{"formula": "RbKSSe", "sg": "P3m1, No. 156", "xc": "AFQMC", "cohesion energy [eV per atom]": 2.910}
{"formula": "dilithium oxide", "sg": "Fm-3m, No. 225", "xc": "HSE06+BSE", "binding energy E_b of the lowest-energy direct exciton [eV]": 0.968, "excitation energy of the lowest-lying bright excitonic state [eV]": 6.205, "RI at 589 nm (incl. excitons)": 1.811, "expt.": "refractive index 1.644 (antifluorite (C1), at 589 nm)"}
{"formula": "rock-salt scandium monosulphide", "sg": "Fm-3m, No. 225", "case": "uniaxially strained by -1.5% along [001]", "xc": "optB86b-vdW", "minimum optical phonon frequency ω_min at the Γ point (imaginary modes negative) [cm-1]": 315.3}
{"formula": "AgAu2TeSe3I", "sg": "Cm, No. 8", "case": "uniaxially strained by +1.5% along [001]", "xc": "PET-OMAD-S (machine-learned potential)", "remark": "without LO-TO splitting", "highest Γ-point phonon frequency [cm-1]": 216}
{"formula": "RbLaTl2Br6", "sg": "R3, No. 146", "xc": "DFT-PBEsol", "minimum optical phonon frequency ω_min at the Γ point (imaginary modes negative) [cm-1]": 27.79, "average high-frequency dielectric constant": 3.491, "zero-frequency electronic refractive index (directional average)": 1.869, "n_e − n_o": -0.031}
{"formula": "In2Al2P3Sb", "sg": "Pmm2, No. 25", "xc": "DFT-PBEsol", "Hill shear modulus [GPa]": 33.01, "VRH-averaged elastic modulus E [GPa]": 85.17, "Hill-averaged Poisson ratio": 0.290, "estimated Vickers hardness (empirical correlation) [GPa]": 4.985, "longitudinal acoustic velocity (polycrystalline average) [km s⁻¹]": 5.172}
{"formula": "Eu3Bi2", "sg": "P-3m1", "xc": "DFT-HSE06", "c44 [GPa]": 19.59, "largest single-site spin moment (m_max) [μB]": 7.024, "Hill-averaged Poisson ratio": 0.292, "longitudinal acoustic velocity (polycrystalline average) [km s⁻¹]": 2.537, "transverse sound velocity v_t of the polycrystalline aggregate [km s⁻¹]": 1.375, "θ_D^el [K]": 134.2}
{"formula": "In2TiF6", "sg": "C2/m, No. 12", "xc": "DFT-r2SCAN", "remark": "doubtful: it relaxed to a cell whose proportions differ from the given one's by over 8%; without LO-TO splitting", "highest Γ-point phonon frequency [cm-1]": 595}
{"formula": "Pd2AgAu", "sg": "P2/m, No. 10", "xc": "DFT-PBEsol", "V/N [Å^3/atom]": 16}
{"formula": "famatinite (Cu3SbS4)", "xc": "DFT-HSE06", "remark": "doubtful", "calculated bandgap energy [eV]": 0.8, "expt.": "band gap 0.74 eV (famatinite, 298 K)"}
{"formula": "ScInAlN3", "sg": "P3m1, No. 156", "xc": "DFT-PBEsol", "minimum optical phonon frequency ω_min at the Γ point (imaginary modes negative) [cm-1]": 131.9, "average high-frequency dielectric constant": 8.224, "average κ_L at 300 K [W/mK]": 9.389, "κ_ph(300 K) perpendicular to the c axis [W/mK]": 10.05, "c-axis κ_lat at 300 K [W/mK]": 8.056, "average κ_L at 300 K (isotopically pure) [W/mK]": 9.395}
{"formula": "LuInNb2O8", "sg": "Cm, No. 8", "xc": "AM05", "average electron effective mass [m₀]": 1.42}
{"formula": "ZrSi3C4", "sg": "Amm2, No. 38", "xc": "PET-OMAD-S (machine-learned potential)", "bulk modulus B [GPa]": 180}
{"formula": "Sr2PdCu", "sg": "R3m, No. 160", "case": "-3% isotropic strain within the (11-20) plane", "xc": "CHGNet 0.3.0 (machine-learned potential)", "V/N [Å^3/atom]": 31}
{"formula": "BiSbSeTe2", "sg": "P2/m, No. 10", "case": "uniaxially strained by -1.5% along [010]", "xc": "PET-OMAD-S+D3(BJ) (machine-learned potential)", "remark": "without LO-TO splitting", "highest Γ-point phonon frequency [cm-1]": 167}
{"formula": "Cs2AsNO6", "sg": "Pmm2, No. 25", "xc": "DFT-r2SCAN", "remark": "doubtful: the cell and its end members may not have kept one structure", "enthalpy of mixing ΔH_mix from the Pmmn end members CsNO3 and CsAsO3 [meV/atom]": 23.32}
{"formula": "In5As2Sb3", "sg": "R3m, No. 160", "case": "+1.5% biaxial strain parallel to (11-20), zero out-of-plane strain", "xc": "DFT-PBEsol", "minimum optical phonon frequency ω_min at the Γ point (imaginary modes negative) [cm-1]": 25.96}
{"formula": "TaPtSe3Te", "sg": "Cm, No. 8", "case": "-3.6% isotropic strain within the (100) plane", "xc": "r2SCAN+D3(BJ)", "remark": "doubtful: the average over energy may be far from the value at the Fermi level itself, and can even change the other way", "average DOS within approximately ±0.2 eV of the Fermi level [states/eV per atom]": 0.559}
{"formula": "Ga5Al2P3Sb4", "sg": "R3m, No. 160", "case": "+1.5% isotropic strain within the (0001) plane", "xc": "DFT-r2SCAN", "minimum optical phonon frequency ω_min at the Γ point (imaginary modes negative) [cm-1]": 31.60}
{"formula": "ZrSi2O6", "sg": "P-31m", "xc": "PET-MAD-S 1.6 (machine-learned potential)", "bulk modulus B [GPa]": 252}
{"formula": "Y2NBi", "sg": "P4/nmm, No. 129", "case": "-2% isotropic strain within the (110) plane", "xc": "DFT-r2SCAN", "relative change in the (110) interplanar spacing [%]": 0.544}
{"formula": "Al4P3As", "sg": "P-4m2, No. 115", "xc": "MACE-MPA-0 (machine-learned potential)", "c44 [GPa]": 59.42, "Hill-averaged Poisson ratio": 0.303, "estimated Vickers hardness (empirical correlation) [GPa]": 6.456, "longitudinal acoustic velocity (polycrystalline average) [km s⁻¹]": 7.500, "transverse sound velocity v_t of the polycrystalline aggregate [km s⁻¹]": 3.988, "θ_D^el [K]": 478.6}
{"formula": "Si5C4Ge", "sg": "I-4m2, No. 119", "xc": "PET-MAD-S 1.6 (machine-learned potential)", "remark": "without LO-TO splitting", "highest Γ-point phonon frequency [cm-1]": 835}
{"formula": "Mg2Zn4Se4STe", "sg": "P1", "xc": "B1WC", "calculated bandgap energy [eV]": 2.7}